First-principles data

* Mg2AgAuGa (P2_1/m): r²SCAN ε2^inter(0.5 eV) 110, ε2^inter(0.75 eV) 67, ε2^inter(1 eV) 48, ε2^inter(1.25 eV) 33, ε2^inter(1.5 eV) 25, ε2^inter(2 eV) 15
* Ti2PdGe2 (C2/m): HSE computed energy band gap 0.00 eV
* TaSe3 (Pmmn): r²SCAN+rVV10 DOS at the Fermi level (SOC included) 0.35 per eV per atom
* Li2Sn (Cmcm): r²SCAN ρλ figure of merit along the worst transport axis 360 ×10⁻¹⁶ Ω m²